Calculated properties

r2SCAN+rVV10 run on tetragonal ZnIn₆SiN₈ (#111), tin replacing silicon, 1 in 4 finished: theoretical gap between filled and empty levels = 0.078 eV
HSE run on CaF2 (Fm-3m), Rh substituting for Ca, 1 in 8 finished: theoretical gap between filled and empty levels = 4.403 eV, net spin moment of the cell = 3 μB, largest spin moment on one atom = 2.616 μB
PBEsol+D3(BJ) run on trigonal Al₃PSb₂ (#156), neutral antimony vacancy (site 2 of 4), 36-atom cell finished: theoretical gap between filled and empty levels = 0.000 eV
HISS run on Zr2PdS4 (I41/amd), neutral Zr-on-Pd antisite, 28-atom cell finished: theoretical gap between filled and empty levels = 0.000 eV
DD-RSH-CAM run on orthorhombic Sc₂TiO₅ (#36), hafnium replacing scandium (site 1 of 2), 1 in 12 finished: theoretical gap between filled and empty levels = 3.346 eV, net spin moment of the cell = 1 μB, largest spin moment on one atom = 0.751 μB
BEEF-vdW run on tetragonal Cu₂HgSnTe₄ (#121), molybdenum replacing mercury, 1 in 4 (remark: doubtful: the moment doesn't fit the electron count, so bands are partly filled on this k-mesh) finished: theoretical gap between filled and empty levels = 0.000 eV
HLE16 run on rhombohedral SnGeBi₂Te₅ (#160), chlorine replacing tellurium (next to 6 Bi), 1 in 20 finished: theoretical gap between filled and empty levels = 0.000 eV
r²SCAN run on MgCu2GeTe4 (I-42m), Pd substituting for Cu, 1 in 8 finished: theoretical gap between filled and empty levels = 0.000 eV
r²SCAN run on In3Al2N3P2 (Cm) finished: theoretical gap between filled and empty levels = 0.049 eV
HSE run on trigonal Ca₃Mg₂Cu₂As₄ (#164), scandium replacing calcium (9-fold site), 1 in 9 finished: theoretical gap between filled and empty levels = 0.000 eV
GFN1-xTB (tight binding) run on Ge9Si (I-4) finished: theoretical gap between filled and empty levels = 0.140 eV
HSE run on beta-tellurium trioxide, beryllium replacing tellurium, 1 in 8 finished: theoretical gap between filled and empty levels = 1.137 eV, net spin moment of the cell = 4 μB, largest spin moment on one atom = 0.595 μB